DFT results

| crystal | space group | functional | remark | result |
|---|---|---|---|---|
| orthorhombic InTeS | Cmcm | HISS | without LO-TO splitting | maximum zone-center phonon frequency (no LO-TO splitting) 259 cm-1 |
| monoclinic ordered In0.5Ga0.5Se | Cm | PET-OMAD-S+D3(BJ) (machine-learned potential) | doubtful: it relaxed to a cell whose proportions differ from the given one's by over 8% | formation energy from the elements -0.45 eV/atom |